When the (001) CoPt surface (space group No. 51) (9.1 Å thick layer) is calculated with DFT-PBEsol, the mean distance to the nearest neighbour is 2.559 Å, the distance between the film's outermost nuclei is 7.319 Å and the shortest distance between two atoms is 2.525 Å.
We ran DFT-PBEsol on the (001) facet of GeO2 (germania) (space group No. 141) (4.6 Å thick layer) and found that its mean distance to the nearest neighbour is 1.908 Å, its distance between the film's outermost nuclei is 3.277 Å and its shortest distance between two atoms is 1.895 Å.
We ran DFT-PBEsol on a (001) film of ZrC (about 9 Å thick, with Hf for the outermost Zr) and found that its mean distance to the nearest neighbour is 2.273 Å, its height between the outermost atoms is 6.987 Å and its distance from a replaced site to the nearest atom of the rest of the film is 2.219 Å.
We ran DFT-PBEsol on the (001) surface of Ti2GeSi3 (space group P2/c) (8.6 Å film) and found that its mean distance to the nearest neighbour is 2.515 Å, its distance between the film's outermost nuclei is 6.927 Å and its shortest distance between two atoms is 2.452 Å.